1. Cd3Pb9S2Se4Te6 (C2/m): PET-OMAD-S (machine-learned potential) Voigt–Reuss–Hill shear modulus 19.56 GPa, Young's modulus (Voigt–Reuss–Hill average) 51.57 GPa, max. Γ phonon freq. (computed cell) 170.2 cm-1, mixing energy relative to Pb3CdSe2Te2 and Pb3CdS2Te2 in the R-3m structure 1.281 meV per atom, VRH Poisson's ratio 0.319, aggregate compressional wave velocity VP 3.019 km s⁻¹
2. Al2As3Ga4P3 (P1): GFN1-xTB (tight binding) Voigt–Reuss–Hill shear modulus 31.72 GPa, Young's modulus (Voigt–Reuss–Hill average) 80.84 GPa, max. Γ phonon freq. (computed cell) 386.4 cm-1, mixing energy relative to Al2PAs and Ga2PAs in the R3m structure -34.61 meV per atom, VRH Poisson's ratio 0.274, Vickers hardness HV from an empirical formula 4.790 GPa
3. Al2GaO6Sc (R3): WC (remark: doubtful: it includes the strain energy of another functional's geometry) mixing energy relative to Al3GaO6 and Sc3GaO6 in the R3 structure 30.30 meV per atom
4. β-SrSi2 (I41/amd), La substituting for Sr, 1 in 10: DFT-r2SCAN energy of substitution -1.06 eV
5. Ge6SiSn5 (P31m): GFN1-xTB (tight binding) bulk modulus K 68 GPa
6. HfNbS4 (P-3m1), neutral sulfur vacancy (next to 3 Hf), 24-atom cell, from the pure elements: PET-OMat-S (machine-learned potential) (remark: doubtful: it includes the strain energy of another functional's geometry) formation energy 3.26 eV
7. ordered Bi2Se0.5S2Te0.5 (Cm): revTPSS (remark: doubtful: it includes the strain energy of another functional's geometry) E_form -0.31 eV per atom
8. Al2CoNi (Pmma): MEAM (force field) (remark: without LO-TO splitting) top zone-centre optical mode 413 cm-1